[MACE-MPA-0 (machine-learned potential)] WNi14Ga [P4/mmm], neutral Ni vacancy (site 3 of 5), 32-atom cell, from the pure elements: formation energy = 1.79 eV
[DFT (r2SCAN)] TiNbGaC [P-3m1], neutral Nb-on-Ga antisite, 32-atom cell, from the pure elements: formation energy = 1.81 eV